outward hopping of S at the Sc termination of ScSi(010), c < a < b axes, S loading 1.7 atoms/nm², from the preferred subsurface site (depth 0–2.15 Å) out to the preferred surface site by rev-vdW-DF2 (remark: not checked against measurements; run without spin, though it may be magnetic; metastable, as a structure with a displaced host atom lies over 1 eV lower; a whole plane shifted sideways, so it may depend on the slab's size; a lower route may have been missed; the saddle leads to a state with a displaced host atom; not the effective barrier, as the route passes a lower minimum that would trap the atom) -> energy of the saddle point relative to the starting site, without zero-point energy 0.04 eV
inward oxygen diffusion at WSi2(112) (tetragonal phase, Si-terminated), weakest-bound atom of a 4.8 atoms/nm² O adlayer (4 per supercell), from its preferred adsorption site to its preferred subsurface site in the top 2.15 Å, others still adsorbed by rev-vdW-DF2 (remark: not checked against measurements; a lower route may have been missed; the saddle leads to a state with another adatom moved; not the effective barrier, as the route passes a lower minimum that would trap the atom) -> energy of the saddle point relative to the starting site, without zero-point energy 2.59 eV
F in-diffusion at the Si/Ti-terminated C54-TiSi2(131) surface, axes a < b < c, the most weakly bound atom of an adsorbed layer of 9.5 F atoms/nm² (7 per cell), with the others left on the surface, from its most stable site up to 2.15 Å deep to that 2.15 to 4.3 Å deep by RPBE on rescaled rev-vdW-DF2 geometries (remark: not checked against measurements; metastable, as a structure with a displaced host atom lies over 1 eV lower; the saddle leads to a state with a displaced host atom; not the effective barrier, as the route passes a lower minimum that would trap the atom) -> energy of the saddle point relative to the starting site, without zero-point energy 0.84 eV
outward diffusion of C at the Si-terminated Mo3Si(110) surface, 1.5 C atoms/nm², from its most stable site 2.15 to 4.3 Å deep to that up to 2.15 Å deep by RPBE on rescaled rev-vdW-DF2 geometries (remark: not checked against measurements; not the effective barrier, as the route passes a lower minimum that would trap the atom) -> energy of the saddle point relative to the starting site, without zero-point energy 0.32 eV